First-principles data

Formula & Symmetry & Theory & Result \\
\hline
Na$_{5}$AgP$_{2}$ & P6$_{3}$/mmc & r²SCAN with spin–orbit coupling & magnitude of the valence-band spin splitting 0.00 meV; spin-splitting parameter α of the valence band 0.00 eV Å; conduction-electron spin splitting 0.00 meV; k-linear conduction-band spin-splitting coefficient 0.00 eV Å \\
Y$_{2}$Pt$_{4}$GeSi$_{3}$ & P-4m2 & DFT-r2SCAN & spectral extent of optical hyperbolicity 0.00 eV; average imaginary part of the interband relative permittivity (800–2500 nm) 25 \\